DFT results

formula & space group & system & functional & result \\
\hline
half-Heusler YNiBi & - & - & r2SCAN & G-modulus 55 GPa; Young's modulus 136 GPa \\
AgNbO4 & P-1 & - & r2SCAN & mass density 4.99 g/cm^3; formation energy ΔEcp relative to the most competing phases 84 meV atom⁻¹; cohesive energy per atom 5.11 eV/atom \\
LaGaMoO6 & P21/m & - & r2SCAN & mass density 5.81 g/cm^3; cohesive energy per atom 5.87 eV/atom \\
CsTiS2 & I-4m2 & - & HSE06 & theoretical bandgap energy 1.58 eV \\
Al5BiP4 & P21 & - & r²SCAN+rVV10 & mass density 3.49 g/cm^3; formation energy ΔEcp relative to the most competing phases 49 meV atom⁻¹; cohesive energy per atom 4.08 eV/atom \\
TiCr2GaC2 & P63/mmc & - & r2SCAN & bulk modulus 175 GPa \\
Sr3As4O12I2 & P-3 & (0001) facet & r²SCAN+rVV10 & VBM depth below vacuum 7.57 eV \\
ZrTi3Mn4Fe4 & P-4m2 & - & r2SCAN & net magnetic moment μ 1.05 Bohr magnetons per atom \\
CrRhSbO6 & P42nm & - & r²SCAN+U & bulk modulus 233 GPa \\
YNbF6 & Pm & - & r2SCAN & mass density 4.21 g/cm^3; formation energy ΔEcp relative to the most competing phases 70 meV atom⁻¹; cohesive energy per atom 5.71 eV/atom \\
Mg5Se3S2 & C2/m & - & r²SCAN+rVV10 & atomic volume 19.2 Å3/atom \\
MgMnO2 & I41/amd & - & r²SCAN+U & net magnetic moment μ 0.00 Bohr magnetons per atom \\